## Si2 Ta1 (P6₂22), one H atom captured by the Si monovacancy, H with 2 Ta and 2 Si neighbors
r2SCAN meta-GGA results
shortest H-Ta distance: 1.93 Å
shortest H-Si distance: 2.38 Å
distance of H from the nearest ideal Si site (a vacated one): 1.15 Å